{"formula": "bare Cu(111)", "case": "ordered monolayer of the phosphonic acid C6H6F9O3P (R-PO(OH)2 → RPO3H* + ½ H2, R = 1H,1H,2H,2H-perfluorohexyl), 2.6 molecules per nm², 1 per cell", "xc": "r2SCAN+rVV10 on rev-vdW-DF2 geometries", "remark": "this kind of calculation missed its lab check; such changes were mostly too negative", "work function difference (coated minus uncoated) [eV]": -0.78}
{"formula": "bare Ru(0001) surface", "case": "ordered monolayer of the sulfonic acid C12H26O3S (R-SO3H → RSO3* + ½ H2, R = dodecyl), packing density 4.54 molecules/nm², 2 per supercell", "xc": "r2SCAN+rVV10 on rev-vdW-DF2 geometries", "remark": "this kind of calculation missed its lab check; such changes were mostly too negative", "work function difference (coated minus uncoated) [eV]": -3.03}
{"formula": "bare (0001) surface of α-Al2O3", "case": "ordered monolayer of the phosphonic acid C12H24F3O3P (R-PO(OH)2 → RPO3H* + H*, R = 12,12,12-trifluorododecyl, H* on a surface anion), packing density 2.56 molecules/nm², 1 per supercell", "xc": "r2SCAN+rVV10 on rev-vdW-DF2 geometries", "remark": "this kind of calculation missed its lab check; such changes were mostly too negative; protons moved, so the layer isn't quite the equation's product; includes a rearrangement of the surface", "work function shift ΔΦ on coating (vacuum-level step, excluding band bending) [eV]": 0.43}
{"formula": "bare monoclinic WO3(001)", "case": "ordered monolayer of the phosphonic acid C4H11O3P (R-PO(OH)2 → RPO3H* + H*, R = butyl, H* on a surface anion), 1.84 molecules per nm², 1 per cell", "xc": "r2SCAN+rVV10 on rev-vdW-DF2 geometries", "remark": "this kind of calculation missed its lab check; such changes were mostly too negative; protons moved, so the layer isn't quite the equation's product", "work function shift ΔΦ on coating (vacuum-level step, excluding band bending) [eV]": -1.20}
{"formula": "bare (001)-oriented monoclinic HfO2 surface", "case": "ordered monolayer of the phosphonic acid C8H19O3P (R-PO(OH)2 → RPO3H* + H*, R = octyl, H* on a surface anion), packing density 3.79 molecules/nm², 1 per supercell", "xc": "BEEF-vdW on rev-vdW-DF2 geometries", "remark": "this kind of calculation missed its lab check; such changes were mostly too negative", "work function shift ΔΦ on coating (vacuum-level step, excluding band bending) [eV]": -1.46}
{"formula": "pristine (111) face of Cu2O", "case": "ordered monolayer of the phosphonic acid C11H26NO3P (R-PO(OH)2 → RPO3H* + H*, R = 11-aminoundecyl, H* on a surface anion), packing density 4.84 molecules/nm², 3 per supercell", "xc": "BEEF-vdW on rev-vdW-DF2 geometries", "remark": "this kind of calculation missed its lab check; such changes were mostly too negative; a non-stoichiometric surface may be more stable; not every molecule is bonded to the surface; protons moved, so the layer isn't quite the equation's product; includes a rearrangement of the surface", "work function shift ΔΦ on coating (vacuum-level step, excluding band bending) [eV]": -1.44}
{"formula": "bare monoclinic ZrO2(-111)", "case": "ordered monolayer of the thiol C12H10S (R-SH → RS* + H*, R = biphenyl-4-yl, H* on a surface anion), 4.51 molecules per nm², 2 per cell", "xc": "BEEF-vdW on rev-vdW-DF2 geometries", "remark": "this kind of calculation missed its lab check; such changes were mostly too negative; protons moved, so the layer isn't quite the equation's product", "work function shift ΔΦ on coating (vacuum-level step, excluding band bending) [eV]": -0.93}
{"formula": "pristine (100) face of TiN", "case": "ordered monolayer of the thiol C11H24S (R-SH → RS* + ½ H2, R = undecyl), packing density 3.74 molecules/nm², 1 per supercell", "xc": "optB88-vdW on rev-vdW-DF2 geometries", "remark": "this kind of calculation missed its lab check; such changes were mostly too negative; noisy by about 0.05 eV", "work function difference (coated minus uncoated) [eV]": 0.95}
{"formula": "bare rutile SnO2(110)", "case": "ordered monolayer of the thiol C4H10S (R-SH → RS* + H*, R = butyl, H* on a surface anion), packing density 2.33 molecules/nm², 1 per supercell", "xc": "r2SCAN+rVV10 on rev-vdW-DF2 geometries", "remark": "this kind of calculation missed its lab check; sensitive to the slab's thickness; such changes were mostly too negative", "work function shift ΔΦ on coating (vacuum-level step, excluding band bending) [eV]": -1.31}
{"formula": "(0001) plane of low quartz (α-SiO2) with a silanol number of 9.7 OH/nm² (all geminal)", "case": "ordered monolayer of the silanetriol C11H26O4Si (O-H* + R-Si(OH)3 → O-Si(OH)2R* + H2O, R = 11-hydroxyundecyl), packing density 4.87 molecules/nm², 1 per supercell", "xc": "rev-vdW-DF2", "remark": "this kind of calculation missed its lab check; such changes were mostly too negative; the silanes aren't cross-linked; includes a rearrangement of the surface", "work function shift ΔΦ on coating (vacuum-level step, excluding band bending) [eV]": -0.92}
{"formula": "clean TiO2 anatase (101)", "case": "ordered monolayer of the carboxylic acid C13H10O2 (R-COOH → RCOO* + H*, R = biphenyl-4-yl, H* on a surface anion), packing density 5.17 molecules/nm², 2 per supercell", "xc": "optB88-vdW on rev-vdW-DF2 geometries", "remark": "this kind of calculation missed its lab check; such changes were mostly too negative; protons moved, so the layer isn't quite the equation's product", "work function shift ΔΦ on coating (vacuum-level step, excluding band bending) [eV]": -2.21}
{"formula": "bare Rh(111) surface", "case": "ordered monolayer of the thiol C8H18S (R-SH → RS* + ½ H2, R = octyl), packing density 5.36 molecules/nm², 1 per supercell", "xc": "r2SCAN+rVV10 on rev-vdW-DF2 geometries", "remark": "this kind of calculation missed its lab check; such changes were mostly too negative", "work function difference (coated minus uncoated) [eV]": -1.96}
{"formula": "bare W(110) surface", "case": "ordered monolayer of the phosphonic acid C10H6F17O3P (R-PO(OH)2 → RPO3H* + ½ H2, R = 1H,1H,2H,2H-perfluorodecyl), packing density 2.36 molecules/nm², 1 per supercell", "xc": "rev-vdW-DF2", "remark": "this kind of calculation missed its lab check; such changes were mostly too negative", "work function difference (coated minus uncoated) [eV]": -1.88}
{"formula": "bare Ni(111) surface", "case": "ordered monolayer of the thiol C2H6S (R-SH → RS* + ½ H2, R = ethyl), packing density 5.5 molecules/nm², 2 per supercell", "xc": "optB88-vdW on rev-vdW-DF2 geometries", "remark": "this kind of calculation missed its lab check; such changes were mostly too negative; noisy by about 0.05 eV", "work function difference (coated minus uncoated) [eV]": -1.67}
{"formula": "bare Mo(110) surface", "case": "ordered monolayer of the carboxylic acid C7H6O2 (R-COOH → RCOO* + ½ H2, R = phenyl), packing density 4.09 molecules/nm², 2 per supercell", "xc": "optB88-vdW on rev-vdW-DF2 geometries", "remark": "this kind of calculation missed its lab check; such changes were mostly too negative; noisy by about 0.05 eV; a carboxylate has bent over, and binds through its carbon too", "work function difference (coated minus uncoated) [eV]": -0.85}
{"formula": "bare Au(111)", "case": "ordered monolayer of the alkyne C20H38 (R-C≡CH → RCC* + ½ H2, R = octadecyl), 4.58 molecules per nm², 1 per cell", "xc": "BEEF-vdW on rev-vdW-DF2 geometries", "remark": "this kind of calculation missed its lab check; such changes were mostly too negative; without the herringbone reconstruction", "work function difference (coated minus uncoated) [eV]": -2.00}